Computed values

Q: What does DFT-r2SCAN give for monoclinic Si3CS8 [C2, no. 5]?
A: The electron effective mass is 1.02 mₑ.

Task: estimate the DFT-PBEsol result for trigonal gallium tin oxide (GaSnO3) [P-31m, no. 162].
Answer: electron effective mass 0.22 mₑ

Task: estimate the DFT-PBEsol result for trigonal ordered Cd0.5Zn0.5S0.75Se0.25 [P3m1, no. 156].
Answer: electron effective mass 0.12 mₑ

Task: estimate the DFT-HSE06 result for tetragonal cesium potassium indium bromide (CsK2InBr4) [I4/mmm, no. 139] (at 2 GPa).
Answer: electron effective mass 0.44 mₑ

Q: What does WC give for tetragonal copper gallium vanadium sulfide (Cu2GaVS4) [I-4, no. 82]?
A: The electron effective mass is 1.43 mₑ.

Task: estimate the DFT-PBEsol result for rhombohedral ordered MgS0.2Se0.2Te0.6 [R3m, no. 160] (-1.2% uniaxial strain along [1-100]).
Answer: electron effective mass 0.20 mₑ

Q: What does DFT-PBEsol give for rhombohedral Zn2Mg5Se3Te4 [R3m, no. 160]?
A: The electron effective mass is 0.14 mₑ.

Q: What does rev-vdW-DF2 give for orthorhombic CuNCO [Cmcm, no. 63] (at 8 GPa)?
A: The electron effective mass is 0.52 mₑ.

Q: What does HSE12s give for rhombohedral magnesium beryllium manganese telluride (MgBeMn2Te4) [R3m, no. 160] (remark: not the ground state)?
A: The electron effective mass is 0.62 mₑ.

Q: What does mBEEF give for XeF2 [I4/mmm] (+1.5% uniaxial strain along [001], other dimensions held)?
A: The electron effective mass is 1.84 mₑ.

Task: estimate the r2SCAN-L result for tetragonal potassium tungsten oxide (K4WO5) [I4, no. 79].
Answer: electron effective mass 0.74 mₑ

Q: What does DFT-HSE06 give for SrMg2O3 [Immm]?
A: The electron effective mass is 0.39 mₑ.

Q: What does DFT-r2SCAN give for trigonal sodium lithium zinc telluride (NaLiZnTe2) [P3m1, no. 156]?
A: The electron effective mass is 0.15 mₑ.

Task: estimate the DFT-PBEsol result for tetragonal lutetium bismuth potassium fluoride (LuBiK2F8) [P4/mmm, no. 123].
Answer: electron effective mass 0.64 mₑ

Task: estimate the revTPSS result for rhombohedral NbScPbBaO6 [R3, no. 146].
Answer: electron effective mass 0.82 mₑ

Task: estimate the r2SCAN+D3(BJ) result for rhombohedral sodium palladium iodide (Na2PdI6) [R-3, no. 148].
Answer: electron effective mass 1.70 mₑ

Task: estimate the DFT-r2SCAN result for monoclinic ordered Hf0.5Zr0.5SiO4 [Pm, no. 6].
Answer: electron effective mass 2.08 mₑ

Q: What does DFT-r2SCAN give for trigonal GaSrSiH [P3m1, no. 156] (+2.4% biaxial strain in the (10-10) plane, other dimensions held) (remark: doubtful: two programs disagree under PBEsol)?
A: The electron effective mass is 0.26 mₑ.

Q: What does DFT-r2SCAN give for monoclinic Ta2SrSb2O11 [Cm, no. 8]?
A: The electron effective mass is 0.52 mₑ.

Task: estimate the DFT-PBEsol result for rhombohedral mercury beryllium sulfide (HgBeS2) [R3m, no. 160].
Answer: electron effective mass 0.14 mₑ

Task: estimate the LAK result for Mg2LaSbO6 [R3].
Answer: electron effective mass 0.47 mₑ

Q: What does optB88-vdW give for Ba2PbWO6 [C2/m] (remark: doubtful)?
A: The electron effective mass is 0.57 mₑ.

Q: What does DFT-r2SCAN give for tetragonal Al2GeSe [I-42d, no. 122] (-2.4% biaxial strain in the (001) plane, other dimensions held)?
A: The electron effective mass is 0.32 mₑ.

Task: estimate the DFT-PBEsol result for monoclinic Rb6H4ClF [C2/m, no. 12].
Answer: electron effective mass 0.50 mₑ

Q: What does DFT-PBEsol give for In2SnF6 [C2/m]?
A: The electron effective mass is 0.52 mₑ.

Task: estimate the DFT-PBEsol result for monoclinic indium gallium aluminum arsenide (In3GaAl2As6) [Cm, no. 8] (+1.2% biaxial strain in the (001) plane).
Answer: electron effective mass 0.03 mₑ

Task: estimate the DFT (LDA) result for triclinic C6H10INO2 [P-1, no. 2] (at 2 GPa).
Answer: electron effective mass 2.77 mₑ

Task: estimate the DFT-r2SCAN result for rhombohedral cesium potassium mercury antimonide (Cs2K2HgSb2) [R-3m, no. 166].
Answer: electron effective mass 0.30 mₑ

Task: estimate the DFT-r2SCAN result for rhombohedral AuBa2O2I [R-3m, no. 166].
Answer: electron effective mass 0.62 mₑ

Q: What does DFT-r2SCAN give for Ni2In-type barium fluoride?
A: The electron effective mass is 0.61 mₑ.

Task: estimate the SCAN result for tetragonal Tl2SeCl4Br2 [I4/mmm, no. 139] (+1.5% biaxial strain in the (001) plane).
Answer: electron effective mass 0.57 mₑ

Task: estimate the DFT (LDA) result for cubic aluminum nitride [F-43m, no. 216] (at 6 GPa).
Answer: electron effective mass 0.37 mₑ